Simulation summary

Task: estimate the ωB97M-V/SMD//B3LYP-D4 result for the aqueous cleavage of the Zr-N bond of ZrF3-NH2 (a cluster model of the oxidised surface of a nitride of Zr) by F⁻ (3 further explicit waters, etchant at 1 mol/L, a path on which the metal first binds the new group) (remark: this method missed its lab check; includes the metal's uptake of water; the metal may hold too few waters).
Answer: electronic energy of the reactant complex relative to the separated reactants -206.4 kJ/mol, electronic energy of the first transition state relative to the separated reactants (Zr-F forms) -191.9 kJ/mol, electronic energy of the intermediate relative to the separated reactants (with the bond whole and a new group other than water on the metal) -248.8 kJ/mol, electronic energy of the second transition state relative to the separated reactants (Zr-N breaks) -208.3 kJ/mol and electronic energy of the product complex relative to the separated reactants -243.8 kJ/mol

Q: What does ωB97M-V/SMD//B3LYP-D4 give for the breaking of the Sc-O bond in a cluster model of Sc2O3, ScF2(H2O)-OSc(OH)2(H2O), by aqueous H2O2 along a pathway that preserves the latter's O-O bond (3 added explicit waters, c(etchant) = 1 mol/L, via initial addition of the new group to the metal) (remark: this method missed its lab check; includes the metal's uptake of water; the metal may hold too few waters; forms with a further bridge, which can be much lower, were left out)?
A: The electronic energy of the reactant complex relative to the separated reactants is -161.3 kJ/mol, the electronic energy of the first transition state relative to the separated reactants (Sc-O forms) is -142.1 kJ/mol, the electronic energy of the first intermediate relative to the separated reactants (with the bond whole and a new group other than water on the metal) is -156.8 kJ/mol, the electronic energy of the second transition state relative to the separated reactants (H transfer) is -151.2 kJ/mol, the electronic energy of the second intermediate relative to the separated reactants (with the bond whole and a new group other than water on the metal) is -173.3 kJ/mol and the electronic energy of the third transition state relative to the separated reactants (H transfer) is -161.6 kJ/mol.

Q: What does ωB97M-V/SMD//B3LYP-D4 give for GeH2(SiH3)-H + H2O2 + F⁻ in water, oxidation at the Ge-H bond (cluster model of SiGe) (3 additional explicit water molecules, 1 M preassociated etchant, single-step oxidation) (remark: this method missed its lab check)?
A: The electronic energy of the reactant complex relative to the separated reactants is -19.1 kJ/mol and the electronic energy of the product complex relative to the separated reactants is -389.4 kJ/mol.

Q: What does ωB97M-V/SMD//B3LYP-D4 give for aqueous-phase Si–C bond cleavage by H2O in Si(OH)3-CH2SiH3 (SiC or SiCO cluster model) (in neat water with 6 additional explicit waters, associative route) (remark: this method missed its lab check)?
A: The electronic energy of the reactant complex relative to the separated reactants is -56.9 kJ/mol, the electronic energy of the first transition state relative to the separated reactants (Si-O forms) is -0.9 kJ/mol, the electronic energy of the intermediate relative to the separated reactants (adduct) is -3.6 kJ/mol, the electronic energy of the second transition state relative to the separated reactants (Si-C breaks and 2 H transfers) is 114.9 kJ/mol and the electronic energy of the product complex relative to the separated reactants is -123.5 kJ/mol.

Q: What does ωB97M-V/SMD//B3LYP-D4 give for the aqueous cleavage of the Si-O bond of Si(OSiH3)F2-OSiH3 (a cluster model of SiO2) by water (no further explicit waters, etchant at 1 mol/L, direct path with no adduct) (remark: this method missed its lab check)?
A: The electronic energy of the reactant complex relative to the separated reactants is -17.2 kJ/mol, the electronic energy of the transition state relative to the separated reactants (Si-O forms, Si-O breaks and H transfer) is 93.4 kJ/mol and the electronic energy of the product complex relative to the separated reactants is -6.8 kJ/mol.

Task: estimate the ωB97M-V/SMD//B3LYP-D4 result for Si-N bond scission by aqueous H3PO4 in SiF3-N(SiH3)2 (a model cluster for Si3N4) (6 extra explicit H2O, [etchant] = 1 M, associative pathway) (remark: this method missed its lab check).
Answer: electronic energy of the reactant complex relative to the separated reactants -41.3 kJ/mol, electronic energy of the first transition state relative to the separated reactants (Si-O forms and H transfer) -33.6 kJ/mol, electronic energy of the first intermediate relative to the separated reactants (adduct) -76.2 kJ/mol, electronic energy of the second transition state relative to the separated reactants (H transfer) -30.0 kJ/mol, electronic energy of the second intermediate relative to the separated reactants (adduct) -53.5 kJ/mol and electronic energy of the third transition state relative to the separated reactants (Si-N breaks) -37.0 kJ/mol

Q: What does ωB97M-V/SMD//B3LYP-D4 give for Si–O bond cleavage in Si(OH)2F-OSi(OH)3 (a cluster model of SiO2) by H3PO4 in aqueous solution (2 extra explicit H2O, [etchant] = 1 M, associative pathway) (remark: this method missed its lab check)?
A: The electronic energy of the reactant complex relative to the separated reactants is -70.8 kJ/mol, the electronic energy of the first transition state relative to the separated reactants (Si-O forms) is -41.5 kJ/mol, the electronic energy of the intermediate relative to the separated reactants (adduct) is -52.7 kJ/mol, the electronic energy of the second transition state relative to the separated reactants (Si-O breaks and H transfer) is -17.6 kJ/mol and the electronic energy of the product complex relative to the separated reactants is -49.0 kJ/mol.

Q: What does ωB97M-V/SMD//B3LYP-D4 give for the aqueous oxidation of the Ge-Ge bond of GeH3-GeH3 (a cluster model of germanium) by H2O2 with NH3 (3 additional explicit water molecules, 1 M preassociated etchant, single-step oxidation) (remark: this method missed its lab check)?
A: The electronic energy of the reactant complex relative to the separated reactants is -24.7 kJ/mol, the electronic energy of the transition state relative to the separated reactants (2 Ge-O bonds form, Ge-Ge breaks and O-O breaks) is 92.1 kJ/mol and the electronic energy of the product complex relative to the separated reactants is -375.2 kJ/mol.